First-principles data

Within r2SCAN, Nb2Ni2In (P4/mbm) is found to have a B_0 of 185 GPa.